{"formula": "gaseous AcOnBu⁻", "case": "doublet, in loosely held pieces, anion of: butyl acetate", "xc": "ωB97X-D3(BJ)", "remark": "the ion is at best metastable", "Hirshfeld charge per O atom [e]": -0.41, "Hirshfeld spin population ρ_spin of each O": 0.00}